1. Ag2Mg3Sr2 in C2/m, magnesium-site zinc (next to 4 Ag and 2 Mg), 1 in 12: DFT-r2SCAN substitution energy E_sub 0.04 eV
2. RuMgBa2O6 in Fm-3m, magnesium-site tin, 1 in 4: r2SCAN+rVV10 (remark: not the ground state) substitution energy E_sub 0.63 eV
3. SnTiS4 in Pnc2, tin-site aluminum, 1 in 4: GAM (remark: doubtful: it includes the strain energy of another functional's geometry) substitution energy E_sub 0.16 eV
4. Ti2GeO6 in C2/c, Ga substituting for Ge, 1 in 4: DFT-r2SCAN (remark: doubtful: it includes the strain energy of another functional's geometry) substitution energy E_sub 2.23 eV
5. AgIn3Sb2Te2 in P-4m2, Cd substituting for In (next to 2 Sb and 2 Te), 1 in 12: DFT-r2SCAN substitution energy E_sub 0.41 eV
6. WZr3HfC5 in R3m, hafnium-site tantalum, 1 in 4: r2SCAN+SOC (remark: doubtful: the cells may differ in a second way, such as a distortion that only some of them made, so their differences needn't come from the stated change) substitution energy E_sub 0.60 eV
7. BaPd3Ga2 in P6/mmm, Zn substituting for Pd, 1 in 18: r2SCAN+SOC (remark: doubtful: it includes the strain energy of another functional's geometry) substitution energy E_sub 1.48 eV
8. Y2AuZn5 in P21/m, Sn substituting for Zn (6-fold site), 1 in 20: MACE-MPA-0 (machine-learned potential) substitution energy E_sub -0.10 eV
9. Hf2BiNaO6 in C2/m, hafnium-site vanadium, 1 in 6: DFT-r2SCAN (remark: doubtful) substitution energy E_sub 2.37 eV
10. chalcopyrite CuGaTe2 in I-42d, Sb substituting for Cu, 1 in 8: r2SCAN+SOC (remark: doubtful: it includes the strain energy of another functional's geometry) substitution energy E_sub 3.32 eV
11. Sn4VS3Se7 in P3m1, tin-site antimony (site 2 of 4), 1 in 12: PET-OMat-S (machine-learned potential) (remark: doubtful: it includes the strain energy of another functional's geometry) substitution energy E_sub 0.63 eV
12. Ga3Zn2Ca in P6/mmm, zinc-site gold, 1 in 12: DFT-PBEsol substitution energy E_sub -0.70 eV